Simulation summary

With r2SCAN meta-GGA, we obtain for AgGa2 (P4/mmm) a σ_abs/V for a small spherical nanoparticle in water at λ = 400–700 nm of 10 μm²/μm³ and a σ_abs/V for a small spherical nanoparticle in water at λ = 700–1350 nm of 3.2 μm²/μm³.
With HSE06 hybrid DFT, we obtain for FeCo₂Pt₈ (C2/m) a calculated band-gap energy of 0.00 eV.
With r2SCAN+rVV10, we obtain for Cs4PbCl6 (R-3c) a mean Bader atomic volume of cesium of 38.2 Å^3, a mean Bader atomic volume of lead of 23.3 Å^3 and a mean Bader atomic volume of chlorine of 35.5 Å^3.
Calculations on Cs₂Rb₃TlI₆ (C2/m) with r2SCAN+rVV10 yield a Tl 6p orbital occupancy per atom of 0.9, an I 5p orbital occupancy per atom of 5.7 and a normalized first moment of the occupied I 5p projected density of states about the VBM of -0.75 eV.
Calculations on Fe₃Rh₂Ir₄ (C2/m) with r2SCAN meta-GGA yield a shear modulus of elasticity of 135 GPa, a Young's modulus of 346 GPa, a Poisson's ratio of 0.28, a density ρ of 15.6 g cm⁻³, a bulk modulus of 264 GPa and a universal elastic anisotropy index of 0.67.
With r2SCAN+rVV10, we obtain for NpSCl (Pmmn) an electron effective mass me* along the a direction of 2.8 m_0, a me*[010] of 28 m_0 and an effective mass of electrons along the crystallographic c axis of 45 m_0.
Calculations on Fe₅B₃ (I4/mcm) with r2SCAN meta-GGA yield a stiffness coefficient c11 of 412 GPa, a stiffness coefficient c12 of 126 GPa, a stiffness coefficient c13 of 150 GPa, a stiffness coefficient c33 of 362 GPa, a stiffness coefficient c44 of 178 GPa and a stiffness coefficient c66 of 148 GPa.
Calculations on BaPd₄Ge₄ (I4/m) with r2SCAN meta-GGA yield a shear modulus of elasticity of 26.8 GPa, a Young's modulus of 73.2 GPa, a Poisson's ratio of 0.37, a density ρ of 7.87 g cm⁻³, a bulk modulus of 91.5 GPa and a universal elastic anisotropy index of 2.7.
Calculations on Rb3La3USe8 (R-3m) with r2SCAN+rVV10 yield a maximum sphere-projected spin moment of 2.01 μ_B.
With r2SCAN meta-GGA, we obtain for BaAg₂In₂ (I4/mmm) a cell volume per atom of 27.0 Å^3/atom.
Calculations on CoNi₂InC (P4/mmm) with r2SCAN meta-GGA yield a ΔEf of 0.00 eV per atom.
With r2SCAN meta-GGA, we obtain for Sc₁₀In₃Sb₃ (P6̄2m) a mean Bader atomic volume of scandium of 14.7 Å^3, a mean Bader atomic volume of indium of 37.4 Å^3 and a mean Bader atomic volume of antimony of 38.0 Å^3.
With r2SCAN+rVV10, we obtain for Ag2GeTe4 (I-42m) a Vzz(Ag) of -3.50 ×10²¹ V/m², a (Vxx − Vyy)/Vzz at the Ag site of 0.00, a Vzz(Ge) of -0.04 ×10²¹ V/m², a (Vxx − Vyy)/Vzz at the Ge site of 0.00, a Ge NQCC (absolute value) of 0.204 MHz and a highest Ge NQR frequency of 0.034 MHz.
Calculations on Sr₂CoFeO₆ (I4/mmm) with r2SCAN+U yield a Co 3d orbital occupancy per atom of 6.8, a normalized first moment of the occupied Co 3d projected density of states about EF of -5.01 eV, a Fe 3d orbital occupancy per atom of 5.6, a normalized first moment of the occupied Fe 3d projected density of states about EF of -5.76 eV, an O 2p orbital occupancy per atom of 5.1 and a normalized first moment of the occupied O 2p projected density of states about EF of -2.53 eV.
With r2SCAN meta-GGA, we obtain for Ca₂Cu₂Ge₃ (Cmcm) an absorptive part of the interband relative permittivity at 3 eV of 16 and an absorptive part of the interband relative permittivity at 5 eV of 7.8.
With r2SCAN meta-GGA, we obtain for VPt9Al2 (P4/mmm) a mean net atomic charge of V from Bader analysis of 1.44 e, a mean net atomic charge of Pt from Bader analysis of -0.64 e and a mean net atomic charge of Al from Bader analysis of 2.15 e.
Calculations on Sr6Ag5In (Immm) with r2SCAN meta-GGA yield a plasma frequency of 3.89 eV, an rms band velocity at the Fermi level of 4.94 ×10⁵ m/s, a resistivity–mean free path product (ρλ) of 17.5 ×10⁻¹⁶ Ω m², a minimum plasma frequency of 3.40 eV, a largest principal plasma frequency of 4.30 eV and a ρλ along the most favorable axis of 14.7 ×10⁻¹⁶ Ω m².
Calculations on Pd₂CuAl (P4/mmm) with r2SCAN meta-GGA yield a real part of the dielectric constant at a wavelength of 633 nm of -8.0 and an ε2 at 633 nm of 14.
With r2SCAN meta-GGA, we obtain for Li₄AgAl (Immm) a real part of the dielectric constant at a wavelength of 633 nm of -13 and an ε2 at 633 nm of 8.7.
With r2SCAN meta-GGA, we obtain for HfNb2As (Cmcm) a stiffness coefficient c44 of 97.6 GPa, a stiffness coefficient c55 of 102 GPa and a stiffness coefficient c66 of 79.6 GPa.
Calculations on V₄InC₂S (P6̄m2) with r2SCAN meta-GGA yield a CIE L* of 75, an a* (CIELAB colour) of 2, a b* (CIELAB color) of -1 and a C*ab of 2.
With r2SCAN meta-GGA, we obtain for Na₃CrN₃ (Cmc2₁) an effective mass of electrons along the crystallographic c axis of 0.27 m_0, a me*[010] of 3.3 m_0 and an electron effective mass me* along the a direction of 13 m_0.
Calculations on gamma-GaSe (R3m) with r2SCAN+rVV10 yield a mean net atomic charge of Ga from Bader analysis of 0.73 e and a mean net atomic charge of Se from Bader analysis of -0.73 e.
Calculations on SnPO₄ (C2/m) with r2SCAN meta-GGA yield an effective mass of electrons at an angle of 6° to the normal of the ab plane of 0.41 m_0, a me*[010] of 0.48 m_0 and an electron effective mass at 6° from the a axis of 0.83 m_0.